Computed values

- nickel monoaluminide (NiAl) [#221], step along [010] on the Al-terminated (100) surface, vicinal (201), terrace width = 5.7 Å, step height = 1 layer, unreconstructed, minimum-energy edge termination (PBEsol, midpoint μ), CN_min = 8 (Al), Al deficit vs bulk + terraces = 0.5 atoms/period, site: Ni with CN = 10, r$_{cut}$ = 2.98 Å: GGA-PBEsol outward displacement from the bulk position normal to the vicinal surface -0.13 angstrom, mean bond-length relaxation (d − d$_{bulk}$)/d$_{bulk}$ -2.4 %, centre of the occupied d band (ε$_d$ − E$_F$) -2.12 eV